{"formula": "Cu2GaAlSe4", "sg": "I-4", "xc": "DFT-PBEsol", "hole eff. mass (directional harmonic avg.) [mₑ]": 0.197}
{"formula": "BN", "sg": "P-6m2", "xc": "LDA (VWN)", "remark": "doubtful", "hole eff. mass (directional harmonic avg.) [mₑ]": 0.911}
{"formula": "KAgMnS2", "sg": "I-4m2", "xc": "PW91", "remark": "not the ground state", "hole eff. mass (directional harmonic avg.) [mₑ]": 1.653, "largest on-site spin moment [Bohr magnetons]": 4.291}
{"formula": "ordered In0.5Al1.5O3", "sg": "R3, no. 146", "case": "(0001) in-plane biaxial strain of +2.4%", "xc": "DFT-PBEsol", "remark": "doubtful", "hole eff. mass (directional harmonic avg.) [mₑ]": 1.748, "strain energy [meV/atom]": 15.87}
{"formula": "NaLiTa2O6", "sg": "R3, no. 146", "xc": "DFT-PBE", "hole eff. mass (directional harmonic avg.) [mₑ]": 2.678}
{"formula": "Sn3GeSi2N8", "sg": "Pm, no. 6", "xc": "optB88-vdW", "remark": "doubtful", "hole eff. mass (directional harmonic avg.) [mₑ]": 1.613}
{"formula": "TiSiO4", "sg": "I-4, no. 82", "xc": "DFT (LDA)", "hole eff. mass (directional harmonic avg.) [mₑ]": 1.619}
{"formula": "GeSi2C3", "sg": "P6_3mc, no. 186", "case": "(11-20) in-plane biaxial strain of -2.4%", "xc": "DFT-PBE", "hole eff. mass (directional harmonic avg.) [mₑ]": 0.592, "strain energy [meV/atom]": 20.47, "average in-plane stress (σ_xx + σ_yy)/2 (tensile > 0) [GPa]": -12.61}
{"formula": "La2GeBr2", "sg": "R-3m", "case": "on the lattice of La2GeI2", "xc": "r2SCAN+D3(BJ)", "remark": "doubtful", "hole eff. mass (directional harmonic avg.) [mₑ]": 1.060}
{"formula": "In2Al2P3Sb", "sg": "Amm2, no. 38", "case": "ordered Ima2 structure", "xc": "PW91", "hole eff. mass (directional harmonic avg.) [mₑ]": 0.190}
{"formula": "otavite (CdCO3)", "case": "(0001)-plane biaxial strain: +4.5%, cell clamped out of plane", "xc": "rVV10", "hole eff. mass (directional harmonic avg.) [mₑ]": 1.956, "strain energy [meV/atom]": 34.78, "average in-plane stress (σ_xx + σ_yy)/2 (tensile > 0) [GPa]": 9.779}
{"formula": "HgCd2Zn2S5", "sg": "R3m, no. 160", "case": "(0001)-plane biaxial strain: +3%, cell clamped out of plane", "xc": "DFT-PBE", "hole eff. mass (directional harmonic avg.) [mₑ]": 0.273, "strain energy [meV/atom]": 14.87, "average in-plane stress (σ_xx + σ_yy)/2 (tensile > 0) [GPa]": 3.361}
{"formula": "Bi2S3", "case": "sheet, +6% uniaxial strain along a shortest lattice vector, other dimensions held", "xc": "DFT-PBEsol", "remark": "doubtful", "hole eff. mass (directional harmonic avg.) [mₑ]": 0.788}
{"formula": "Ba3HfTi2O9", "sg": "Amm2, no. 38", "xc": "DFT-PBEsol", "remark": "doubtful", "hole eff. mass (directional harmonic avg.) [mₑ]": 1.387}
{"formula": "Li2MgSi2O6", "sg": "R-3", "case": "at 12 GPa", "xc": "PBE+D3", "hole eff. mass (directional harmonic avg.) [mₑ]": 2.001}
{"formula": "Sr2BN2Br", "sg": "R-3m, no. 166", "xc": "revPBE+D3(BJ)", "remark": "doubtful", "hole eff. mass (directional harmonic avg.) [mₑ]": 3.362}
{"formula": "Sn2HfTiO6", "sg": "Amm2, no. 38", "case": "under uniaxial strain of +2.4% in the [001] direction", "xc": "revPBE", "hole eff. mass (directional harmonic avg.) [mₑ]": 0.520}
{"formula": "MgCdZn4O6", "sg": "Cm, no. 8", "case": "under uniaxial strain of -1.6% in the [010] direction", "xc": "mBJ", "hole eff. mass (directional harmonic avg.) [mₑ]": 1.154}
{"formula": "Mg3Zn2O5", "sg": "R-3m", "case": "-1.5% biaxial strain in the (0001) plane", "xc": "DFT-PBE", "hole eff. mass (directional harmonic avg.) [mₑ]": 1.178, "strain energy [meV/atom]": 4.897, "average in-plane stress (σ_xx + σ_yy)/2 (tensile > 0) [GPa]": -5.430}
{"formula": "ordered Sn0.625Ge0.375O", "sg": "Cm, no. 8", "xc": "r2SCAN+rVV10", "hole eff. mass (directional harmonic avg.) [mₑ]": 1.786}
{"formula": "SnHfSiO6", "sg": "P2", "case": "-3% uniaxial strain along [010]", "xc": "DFT-PBEsol", "remark": "doubtful", "hole eff. mass (directional harmonic avg.) [mₑ]": 3.617}
{"formula": "Ca2WMoO8", "sg": "C2", "case": "+1% biaxial strain in the (010) plane, other dimensions held", "xc": "DFT-PBE", "hole eff. mass (directional harmonic avg.) [mₑ]": 3.617, "strain energy [meV/atom]": 1.441, "average in-plane stress (σ_xx + σ_yy)/2 (tensile > 0) [GPa]": 1.987}
{"formula": "NaNbSe2", "sg": "P63/mmc", "xc": "DFT-r2SCAN", "hole eff. mass (directional harmonic avg.) [mₑ]": 0.734}
{"formula": "Li6MgF8", "sg": "Fm-3m, no. 225", "case": "(110) in-plane biaxial strain of -1%", "xc": "PBEsol+D3", "remark": "doubtful", "hole eff. mass (directional harmonic avg.) [mₑ]": 2.774}